Computed values

formula & symmetry & measured & method & E_form [eV/atom] \\
\hline
SnTiO4 & No. 65 & - & DFT (r2SCAN) & -2.6 \\
ordered Hf0.25Ti0.75 & No. 194 & - & DFT (r2SCAN) & 0.0 \\
BeScSi & No. 194 & - & DFT (r2SCAN) & -0.6 \\
Y5As4Se & No. 87 & - & DFT (r2SCAN) & -1.9 \\
Sr2Br3F13 & No. 2 & - & PBE0 & -1.9 \\
In3AgCu2Mg8 & No. 123 & - & DFT (r2SCAN) & -0.1 \\
PbBa2 & No. 12 & PbBa2 (Pnma): formation enthalpy = -201 kJ/mol & hybrid DFT (HSE06) & -0.6 \\
Y3SnB & Pm-3m & - & DFT-PBEsol & -0.5 \\
SnCs2P2 & No. 72 & - & DFT (r2SCAN) & -0.5 \\
Be3Co5GeSi & No. 160 & - & DFT (r2SCAN) & -0.3 \\
MnCrV2Si & No. 19 & - & DFT (r2SCAN) & -0.2 \\
RbBaHgAs & F-43m & - & r²SCAN+rVV10 & -0.7 \\
MoBO3 & Cmcm & - & r²SCAN+U & -2.3 \\
Cs4SeCl2 & Cmmm & - & r²SCAN+rVV10 & -1.8 \\
NbTi2H7 & No. 164 & - & DFT (r2SCAN) & -0.3 \\
Zr4Tc & I4/m & - & DFT (r2SCAN) & -0.2 \\